Calculations on the (0 0 1) surface plane of monoclinic Au5Zn2Al2 in C2/m, No. 12 (d_slab = 10.4 Å) with hybrid DFT (HSE06) (remark: doubtful: it includes the strain energy of another functional's geometry) yield a surface energy of 0.7 J/m2.
Calculations on the (10-10) surface plane of trigonal MnIr3Al2 in P-3m1, No. 164 (d_slab = 7.3 Å) with optB88-vdW (remark: doubtful: it includes the strain energy of another functional's geometry) yield a surface energy of 2.6 J/m2.
With PET-OMat-S (machine-learned potential), we obtain for the (10-11) surface of Ti7Cr6 in R-3m (12.3 Å film) a surface energy of 2.2 J/m2.
Calculations on the (110) surface of Rb4KI5 in I4/mmm (14.5 Å film) with hybrid DFT (HSE06) yield a surface energy of 0.1 J/m2.